{"compound": "Bi2CdTiO6", "space_group": "R3", "method": "r2SCAN meta-GGA", "total magnetic moment per atom [μB per atom]": 0.0}
{"compound": "Cs2KOF", "space_group": "C2/m", "method": "r2SCAN meta-GGA", "calculated electronic band gap [eV]": 1.6}
{"compound": "AgMoF6", "space_group": "P-1", "method": "r²SCAN+U", "ΔH_f [eV per atom]": -2.3}
{"compound": "K2Fe2O(AsO4)2", "space_group": "P-1", "method": "r²SCAN+U", "maximum local magnetic moment [Bohr magnetons]": 3.78, "spontaneous magnetization [T]": 0.00, "min(E_non-FM) − E_FM [meV per magnetic atom]": -130}
{"compound": "Y2AlSi2", "space_group": "Immm", "method": "DFT (PBE)", "bulk modulus B [GPa]": 88}
{"compound": "Mn4Fe3ZnC2", "space_group": "R-3m", "method": "r2SCAN meta-GGA", "mean atomic volume [A^3/atom]": 12}
{"compound": "LiCeSn", "space_group": "P63mc", "method": "r2SCAN meta-GGA", "maximum local magnetic moment [Bohr magnetons]": 1.07, "spontaneous magnetization [T]": 0.00, "unsigned degree of spin polarisation at E_F [%]": 0.0, "min(E_non-FM) − E_FM [meV per magnetic atom]": -25}
{"compound": "ZnCoMnO3", "space_group": "Cc", "method": "r2SCAN meta-GGA", "calculated density [g/cm^3]": 5.19, "ΔE vs. competing phases [meV per atom]": 102, "cohesive energy (E_coh) [eV per atom]": 4.53, "DOS at the Fermi level [per eV per atom]": 0.01}
{"compound": "Ba2CrF6", "space_group": "Pmmm", "method": "r²SCAN+U", "ΔH_f [eV per atom]": -3.5}
{"compound": "GaSe3S3Cl3", "space_group": "P-1", "method": "r²SCAN+D4", "mean atomic volume [A^3/atom]": 29}
{"compound": "copper(I) tetrathiomolybdate (Cu2MoS4)", "space_group": "I-42m", "method": "DFT (PBE)", "ΔH_f [eV per atom]": -0.5}
{"compound": "Hf3GeO8", "space_group": "P2", "method": "DFT (PBE)", "mean atomic volume [A^3/atom]": 12}